{"compound": "I4/mmm Sr4P2O (101) deposited on P212121 BaSiO3 (001)", "method": "r2SCAN+rVV10", "W_sep [J m-2]": 0.778, "smallest cross-interface atomic separation [Å]": 2.47, "interface dipole Δ [eV]": 0.473}
{"compound": "Fm-3m Ag (110) deposited on R-3m Bi2Se3 (0001)", "method": "r2SCAN+rVV10", "remark": "this method failed a lab check: work of separation", "W_sep [J m-2]": 0.806}
{"compound": "P63mc BeO (10-10) deposited on Fm-3m K2PdCl6 (111)", "method": "r2SCAN+rVV10", "W_sep [J m-2]": 0.352, "smallest cross-interface atomic separation [Å]": 2.47, "interface dipole Δ [eV]": 0.272}
{"compound": "Fm-3m SrCl2(110) on I-42d ZnSiAs2(110)", "method": "r2SCAN+rVV10", "W_sep [J m-2]": 0.327, "smallest cross-interface atomic separation [Å]": 2.19, "interface dipole Δ [eV]": -1.50}